First-principles data

When the Ru(CH2CHCHCH2)(PhEt)/purge/O₂/purge sequence for thermal Ru ALD on Ru(0001) (doses: 10 Pa for 2 s then 100 Pa for 10 s, with 5 s purges, PhEt: ethylbenzene) is calculated with a mean-field microkinetic model on optB88-vdW//rev-vdW-DF2 (worse than guessing on published processes) (remark: this model missed its lab check; the precursor already loosens a ligand as it lands; the model has no sink for the precursor's carbon, so any that stays limits growth; self-limited growth), the net areal density of Ru atoms added per cycle at 400 °C is 3.2 atoms/nm².
When interstitial H in amorphous InGaZnO4 is calculated with HSE06 (relaxed in HSE06) (remark: a learned potential made the glass; not checked against measurements; the RPA puts such levels lower in energy), the (+1/-1) transition level standard deviation over samples (most stable site per charge, only hydride configurations in the -1 state) is 0.08 eV.
We ran DFT-r2SCAN on N on O's site next to a vacancy of O in HfO2 (space group Pca21) (in the lowest form on its migration path) (remark: a rival form or path lies close; not checked against measurements) and found that its lowest eigenvalue of the elastic dipole tensor in charge state +1, with the Fermi level at the VBM (positive for lattice expansion) is -4.9 eV, its P_2 (principal elastic dipole components ordered P_1 ≤ P_2 ≤ P_3, positive = expansive), q = +1, E_F = E_VBM is 3.2 eV and its largest eigenvalue of the defect force-dipole tensor at charge +1, with the Fermi level at the valence band edge (positive when the defect expands the lattice) is 7.3 eV.
When the reaction C-H* + RuO4 → C-(RuO4·H)* at a full inhibitor layer of HCOOH (bound by HCOOH + OH* → CHO2* + H2O; 1.4 per nm²) on methylated amorphous SiO₂ with 2.8 × 10¹⁴ Si-CH₃/cm² and 1.4 × 10¹⁴ OH/cm² (SiOCH model) (1.45 nm² supercell, gas pressure 10 Pa) is calculated with transition-state theory on HSE06-D3(BJ)//r2SCAN+rVV10 (remark: not checked against measurements; one patch of a glass that a learned potential made; the slab may have a lower form; with estimated vibrations), the lg(r_net / s⁻¹) per site, competing pathways excluded, T = 150 °C is -7.4, the lg(r_net / s⁻¹) per site, competing pathways excluded, T = 250 °C is -6.0 and the lg(r_net / s⁻¹) per site, competing pathways excluded, T = 350 °C is -5.0.